Computed values

r²SCAN+rVV10 predicts that AlN(0001), with OH on three in four of the top Al atoms and H2O on the rest (remark: the slab has an unscreened polarization field; this level lies at the slab's back; the surface is metastable, as it has a lower form; a thin slab's edges, which may be those of its other face) has an E$_C$ relative to E$_{vac}$ of -3.39 eV.
HSE06//r²SCAN+rVV10 predicts that bare rutile TiO2(110) (remark: a thin slab's edges, which may be those of its other face) has an E$_C$ relative to E$_{vac}$ of -4.88 eV.
HSE06//r²SCAN+rVV10 predicts that amorphous SiO2 with 4.1 F per nm² (remark: one small patch, and a learned potential made the glass; the surface is metastable, as it has a lower form; a thin slab's edges, which may be those of its other face) has an E$_C$ relative to E$_{vac}$ of -2.16 eV.
r²SCAN+rVV10 predicts that β-Si3N4(0001) with 6.0 Cl and 6.0 NH per nm² (remark: this level lies at the slab's back; a thin slab's edges, which may be those of its other face) has an E$_C$ relative to E$_{vac}$ of -1.81 eV.